MgGeO2 [C2/m] by DFT (PBE) → volume 16.9 Å³/atom